Simulation summary

[PBE0@PBE] Li4I3Br [Pm-3m]: calculated band gap = 5.90 eV
[r2SCAN+rVV10] diamond cubic Si [Fd-3m]: calculated band gap = 0.74 eV [experimental value: band gap 1.11 eV (diamond, 298 K)]